Simulation summary

## 0.25 ML O(hcp)/Ru(0001) in the (2×2) phase, MoOCl4 adsorbed, 1.01 nm² surface unit cell
transition-state theory on rev-vdW-DF2//r²SCAN+rVV10 results
remark: not checked against measurements
molecular desorption activation energy from the local Arrhenius slope at 250 °C: 2.85 eV
base-10 logarithm of the rate constant for desorption of the intact molecule in s⁻¹ at 150 °C: -15.9
base-10 logarithm of the rate constant for desorption of the intact molecule in s⁻¹ at 250 °C: -9.4
base-10 logarithm of the rate constant for desorption of the intact molecule in s⁻¹ at 350 °C: -5.0
base-10 logarithm of the rate constant for desorption of the intact molecule in s⁻¹ at 450 °C: -1.9